## iridium, neutral N_i center, supercell of 27 atoms
DFT (PBEsol) results
density of states within about 0.4 eV of the Fermi level: 0.933 states/eV per atom

## Ag3Cu5O4 (P2/m), neutral V_Ag center (site 2 of 3), 24-atom cell, chemical potentials of the pure elements
PBE+D3 results
remark: doubtful: it includes the strain energy of another functional's geometry
formation energy: 1.20 eV

## CoNiSi2 (Pmn21), (100) slab, 4.8 Å thin film
DFT (PBE) results
work function: 4.80 eV

## MnFePdNi (P4mm), (110) slab, 5.7 Å thin film
DFT (PBEsol) results
density of states within about 0.2 eV of the Fermi level: 0.811 states/eV per atom
spin polarisation near the Fermi level: -50.92 %
largest spin moment on one atom: 3.847 μB

## CsBiF6 (R-3), (11-20) surface, 12.0 Å film
SevenNet-l3i5 (machine-learned potential) results
surface energy: 0.06 J/m²

## Na6AgAuO2 (Fm-3m)
DFT (PBEsol) results
hole mass (harmonic mean over directions): 0.415 m_e
shear modulus (Hill average): 20.43 GPa
Young's modulus (Hill average): 50.71 GPa
highest zone-centre vibration of the computed cell: 355.6 cm⁻¹
energy of mixing from Na3AuO and Na3AgO in the Pm-3m structure: -0.017 meV/atom

## BiInSe3 (R3m), two-dimensional (2D) nanosheet, thickness 1 layer
HSE06@PBE results
remark: doubtful
ionization potential: 6.17 eV

## alpha′-Ag3In (Pm-3m), Cd_Ag center, 1 in every 24 substituted
r²SCAN+SOC results
density of states within about 0.4 eV of the Fermi level: 0.287 states/eV per atom

## CdBrI, two-dimensional (2D) nanosheet, biaxially strained in-plane by -0.8%
DFT (PBEsol) results
lattice constant a: 4.073 Å
height between the outermost atoms: 3.275 Å

## C (Fd-3m), (110) surface, 11.4 Å film, hydrogen-capped
DFT (PBEsol) results
ionization potential: 3.06 eV

## carborundum (R-3m), (11-20) slab, 7.7 Å thin film
PET-OMAD-S (machine-learned potential) results
surface energy: 2.56 J/m²
lab value: SiC (phase not stated): mean surface energy = 2.8 J/m² (ceramic)

## Hf2TiSe6 (C2/m), two-dimensional (2D) nanosheet, thickness 1 layer
MACE-MPA-0 (machine-learned potential) results
remark: doubtful: it includes the strain energy of another functional's geometry
formation energy: -1.26 eV per atom

## Ti2AlAs (Imm2), (100) slab, 6.9 Å thin film
DFT (PBE) results
mean distance to the nearest neighbour: 2.562 Å
distance between the film's outermost nuclei: 5.362 Å
shortest distance between two atoms: 2.533 Å

## B20 NiSi (P213), (001) surface, 6.8 Å film
DFT (r2SCAN) results
remark: doubtful: it includes the strain energy of another functional's geometry
surface energy: 1.03 J/m²

## YCN (C2/m), (010) surface, 7.4 Å film
SevenNet-l3i5 (machine-learned potential) results
surface energy: 1.00 J/m²

## Na2CuInP2, (001)-oriented film, t ≈ 7 Å, outermost Na atoms replaced with Li
DFT (PBE) results
calculated band gap: 0.67 eV